Computed values

MACE-MPA-0 (machine-learned potential) run on V2AuCu in P4/mmm finished: shear modulus (Hill average) = 65.66 GPa, Young's modulus (Hill average) = 172.9 GPa, elastic constant C11 = 274.2 GPa, elastic constant C12 = 88.23 GPa, elastic constant C13 = 121.9 GPa, elastic constant C33 = 205.2 GPa
GGA-PBEsol run on SrHfP₂ in No. 166 finished: bulk modulus = 84 GPa
PET-MAD-S 1.6+D3(BJ) (machine-learned potential) run on YClBr2 in C2/m, +0.75% biaxial strain in the (001) plane finished: energy relative to the unstrained cell = 0.422 meV/atom, mean in-plane stress, positive in tension = 0.262 GPa
PBEsol+D3(BJ) run on ordered SrS₀.₅Se₀.₅ in No. 166 finished: volume = 27.2 Å³ per atom
optB88-vdW run on Ba2RuTlO6 in Fm-3m (remark: not the ground state) finished: volume = 15.0 Å³ per atom
r²SCAN run on Ru5Al in P-62m, on the lattice of Cu5Al finished: mean distance to the nearest neighbour = 2.543 Å, mean distance from the Ru site to its 12 nearest neighbours = 2.560 Å
SevenNet-0 (machine-learned potential) run on CdB2PbO6 in R-3 finished: formation energy = -1.74 eV per atom
HSE run on RbAgF₅ in No. 12 (remark: doubtful: it relaxed to a cell whose proportions differ from the given one's by over 8%) finished: volume = 17.5 Å³ per atom